Computed values

Within LAK + defect scattering theory, one added atom of phosphorus in orthorhombic TiSi₂ (Cmcm) (having taken the site of one Si, which it pushed off) (remark: not checked against measurements; less reliable, as a host atom has left its site) is found to have a residual resistivity in the dilute limit (averaged over directions) of 55.8 μΩ cm per at.%.
Within LAK + defect scattering theory, interstitial H next to a vacancy of Zr in ZrSi2 (Cmcm) (remark: not checked against measurements) is found to have a residual resistivity in the dilute limit (averaged over directions) of 37.0 μΩ cm per at.%.
Within r2SCAN + defect scattering theory, Cl at a vacancy of Si near Si on Ni's site in cubic NiSi₂ (Fm3̄m) (remark: not checked against measurements; the real crystal may never be dilute in its defects) is found to have a residual resistivity in the dilute limit of 37.8 μΩ cm per at.%.
The defect formed when N substituted on the Os site rearranges in cubic OsSi (Pm3̄m) was studied in LAK + defect scattering theory (remark: not checked against measurements; a host atom left its site as it relaxed; spin-orbit coupling would change it; another form has nearly the same energy), where its residual resistivity in the dilute limit equals 28.2 μΩ cm per at.%.